At the DFT-r2SCAN level, Ba2Co3O5 [Immm] (remark: doubtful: it includes the strain energy of another functional's geometry) shows a formation energy from the elements of -1.78 eV atom⁻¹.
At the DFT-r2SCAN level, a neutral Cu vacancy in Au6Cu2Ga [C2/m] (36-atom supercell) shows a density of states N(E) averaged over approximately EF ± 0.4 eV of 0.277 states/eV per atom.
At the MACE-MPA-0 (machine-learned potential) level, a (1 0 0)-oriented surface of Mn2Ga3 [P4/m] (9.0 Å thick film) shows a surface energy γ of 1.13 J/m².
According to DFT-r2SCAN, a (1 0 0)-oriented surface of TaNb2C3 [P4/nmm] (9.4 Å thick film) has a surface energy γ of 3.23 J/m².
At the HISS level, a (1 1 0)-oriented surface of IrCuO4 [I41md] (8.8 Å thick film) (remark: doubtful) shows a conduction band minimum below the vacuum level of 7.35 eV.
At the r2SCAN+D3(BJ) level, Hf2TiSe2Te4 [C2/m] shows an avg. interlayer spacing of 6.661 Å.
According to DFT-HSE06, Rb2Mn3S4 [Ibam] (remark: not the ground state) has a calculated largest energy gap near the Fermi level of 2.505 eV, a calculated occupied-unoccupied gap of 2.505 eV and a largest single-site spin moment (m_max) of 4.483 μ_B.
At the DFT-PBEsol level, Sr3Zn2Sn2 [Immm] shows a calculated bandgap energy of 0.00 eV.
At the DFT-HSE06 level, a (0 1 0)-oriented surface of Pb4Cd2S3Se3 [C2/m] (18.5 Å thick film) shows a calculated bandgap energy of 1.04 eV.
At the r2SCAN+rVV10 level, FeNiZn2 [P4/mmm] shows a density of states N(E) averaged over approximately EF ± 0.4 eV of 0.484 states/eV per atom, a spin polarization near EF of -37.69 % and a largest single-site spin moment (m_max) of 2.799 μ_B.
According to DFT-r2SCAN, a (1 0 1)-oriented surface of Hf3Si2 [P4/mbm] (6.4 Å thick film) has a WF of 3.71 eV.
At the DFT-r2SCAN level, a (110)-oriented film of GdHg (thickness ≈ 13 Å) shows a net magnetization of 3.94 μB/atom.
According to DFT-r2SCAN, RhCoAl2 [P4/mmm] (remark: doubtful) has a lattice parameter a of 5.834 Å, a unit cell dimension c of 5.827 Å, a volumetric mass density of 7.229 g cm⁻³, an average distance from each atom to its closest neighbor of 2.508 Å and a Rh–neighbour distance averaged over the 8 closest atoms of 2.539 Å.
According to DFT-r2SCAN, neutral O at an interstitial site in PtZn3 [Pm-3m] (32-atom supercell) (remark: doubtful) has a density of states N(E) averaged over approximately EF ± 0.4 eV of 0.235 states/eV per atom.
According to DFT-HSE06, a (0 1 0)-oriented surface of Ba5SnS6 [C2/m] (13.3 Å thick film) has a conduction band minimum below the vacuum level of 1.06 eV.
At the G0W0+BSE level, the (010) surface of ZnSiO3 [Pnc2] (3.6 Å film) shows a binding energy Eb of the lowest-energy direct exciton of 1.806 eV and an excitation energy of the lowest-lying bright excitonic state of 3.653 eV.